Within r2SCAN molecular dynamics, the recoil ejection of Cl from the surface of Si(111), with one H on each top Si atom, then modified (H replaced by Cl: 5.2 per nm²) (kick along the outward normal to the Cl atom, which has 1 Cl-Si bond to the surface and is outermost, 1.15 nm² cell at 0 K) (remark: this method missed its lab check on differences between elements' cohesive energies; from the kinematics of one elastic head-on hit from behind, so not a sputtering threshold) is found to have a minimum incident He ion energy to reach the recoil threshold of 13.3 eV, a minimum incident Ne ion energy to reach the recoil threshold of 5.23 eV, a minimum incident Ar ion energy to reach the recoil threshold of 4.85 eV, a minimum incident Kr ion energy to reach the recoil threshold of 5.78 eV, a minimum incident Xe ion energy to reach the recoil threshold of 7.22 eV and a knock-on threshold (incident electron energy) of 72.9 keV.